Computed values

W2TiSiC4 (P3m1), +2% biaxial strain in the (0001) plane by HISS → calculated band gap 0.00 eV
Zr6C2O (P-31m) by DFT (r2SCAN) → calculated band gap 0.00 eV
Ga5As4Sb (I-4), on the lattice of In5As4Sb by r²SCAN0 (remark: doubtful: the run may have ended in a false, metastable or unconverged electronic or spin state) → calculated band gap 0.41 eV
orthorhombic CGeSi4 (Imm2) by TASK → calculated band gap 0.00 eV
BaSr2H3O3Br3 (R3) by hybrid DFT (HSE06) → calculated band gap 5.58 eV
trigonal Ta4VCN4 (P3m1) by PBEsol+SOC → calculated band gap 0.00 eV
NaAuAl2Se4 (I-4) by PBEsol+D4 → calculated band gap 0.99 eV
zinc-blende cadmium sulfide, uniaxial strain ∥ [110]: +2% by hybrid DFT (HSE06) → calculated band gap 1.83 eV; vs experimental value: unstrained CdS (sphalerite, F-43m): band gap 2.42 eV (298 K)
tetragonal beryllium sulfide (P4_2/mnm), uniaxial strain ∥ [001]: +1% by DFT (r2SCAN) → calculated band gap 3.77 eV; vs experimental value: unstrained BeS (F-43m): band gap 5.5 eV
cubic Ti6PdAu (Pm-3) by optPBE-vdW → calculated band gap 0.00 eV
orthorhombic Zr4NiCu (Cmmm), lattice fixed to that of Zr4PdCu by hybrid DFT (HSE06) → calculated band gap 0.00 eV
trigonal Hf2Ta3WC6 (P-3m1) by hybrid DFT (HSE06) → calculated band gap 0.00 eV
monoclinic Ga2Ge2O7 (C2/m) by hybrid DFT (HSE06) → calculated band gap 4.46 eV
monoclinic PbGe2Te3 (Cm), under biaxial strain of +2% in the (001) plane, other dimensions fixed by DFT (r2SCAN) → calculated band gap 0.76 eV
monoclinic La3As2 (C2/m) by hybrid DFT (HSE06) → calculated band gap 0.00 eV
trigonal TiSi4TaC6 (P3m1), biaxial ε_∥ = +1.2%, (10-10) plane by hybrid DFT (HSE06) → calculated band gap 0.00 eV